DFT results

Si5C3SnGe [Cm] by SCAN (remark: doubtful: it includes the strain energy of another functional's geometry) => alloy formation enthalpy from the Cm parent compounds Si5C3Ge2 and Si5C3Sn2 23.84 meV/atom